First-principles data

Formula, Method, Remark, Thermochemical threshold energy at 0 K [eV]
gas-phase dissociative ionization e⁻ + AlH(NMe2)2 → Al(NMe2)2 + H⁺ + 2 e⁻, PBE0-D3(BJ)//ωB97X-D3(BJ), not checked against measurements, 17.14
gas-phase ion-pair formation e⁻ + SiF2(OSiMe3) → SiF2⁻ + OSiMe3⁺ (rearranged) + e⁻, ωB97M-V//ωB97X-D3(BJ), not checked against measurements, 9.23
gas-phase ion-pair formation e⁻ + AsCl2(NHMe) → AsCl2⁻ + NHMe⁺ (rearranged) + e⁻, ωB97M-V//ωB97X-D3(BJ), not checked against measurements; a ground state's spin is unsure, 6.95
gas-phase DEA reaction RhBr(CO)2 + e⁻ → Rh(CO)2⁻ + Br, B2GP-PLYP-D3(BJ)//ωB97X-D3(BJ), not checked against measurements, 0.65